We ran r2SCAN+U+rVV10 on TlMnAcBr6 (P-31c, #163) and found that its magnetization M is 0.00 μ_B/atom.
When TlNiAu2O6 (C2/c) is calculated with r2SCAN+U, the magnetization M is 0.10 μ_B/atom.
We ran r2SCAN+U on RbKPuO4 (Cmcm) and found that its magnetization M is 0.29 μ_B/atom.
When LiFeHP2O7 (P-1, #2) is calculated with r2SCAN+U, the magnetization M is 0.00 μ_B/atom.
We ran r2SCAN on Sc3Zr4Al (Immm) and found that its magnetization M is 0.00 μ_B/atom.
When FeNiCu2 (R3m, #160) is calculated with r2SCAN, the magnetization M is 0.00 μ_B/atom.
We ran r2SCAN on Zr2Si (Pnma, #62) and found that its magnetization M is 0.00 μ_B/atom.
We ran r2SCAN+rVV10 on Cs2Bi2PaS6 (C2/m, #12) and found that its magnetization M is 0.09 μ_B/atom.
We ran r2SCAN on Ni15Al4Sb (P4/mmm, #123) and found that its magnetization M is 0.00 μ_B/atom.
When TiTa5 (Cmmm, #65) is calculated with r2SCAN, the magnetization M is 0.00 μ_B/atom.
We ran r2SCAN on Co3Pd (P-6m2, #187) and found that its magnetization M is 1.47 μ_B/atom.
In the lab, UPdIn (P-62m) shows a saturation moment per atom of 0.1 μB (ZrNiAl type, single crystal, square-up +-++- structure below 8.5 K, neutron diffraction). We ran r2SCAN on UPdIn (P-62m) and found that its magnetization M is 0.00 μ_B/atom.
When VCrAlC (R3m) is calculated with r2SCAN, the magnetization M is 0.00 μ_B/atom.
We ran r2SCAN+U on Lu2NiGeO6 (R-3, #148) and found that its magnetization M is 0.00 μ_B/atom.
When ScZrCo4 (F-43m, #216) is calculated with r2SCAN, the magnetization M is 0.63 μ_B/atom.
We ran r2SCAN+rVV10 on TlPa2Cl8 (P-1) and found that its magnetization M is 0.27 μ_B/atom.
We ran r2SCAN+U+rVV10 on Cs3CdMn2Cl9 (P-3m1, #164) and found that its magnetization M is 0.00 μ_B/atom.
When CsKOsBr6 (C2, #5) is calculated with r2SCAN+rVV10, the magnetization M is 0.00 μ_B/atom.
We ran r2SCAN on La2CdIn (Fm-3m, #225) and found that its magnetization M is 0.22 μ_B/atom.
We ran r2SCAN on CsSrPdF6 (Imma, #74) and found that its magnetization M is 0.00 μ_B/atom.
We ran r2SCAN on YbRu3B2 (P6/mmm, #191) and found that its magnetization M is 0.15 μ_B/atom.
When Tl3Pu2TiTe6 (C2/m, #12) is calculated with r2SCAN+rVV10, the magnetization M is 0.92 μ_B/atom.
We ran r2SCAN on Mn2GaS4 (Fd-3m, #227) and found that its magnetization M is 1.28 μ_B/atom.
We ran r2SCAN on FrPt(SO4)2 (P-1, #2) and found that its magnetization M is 0.00 μ_B/atom.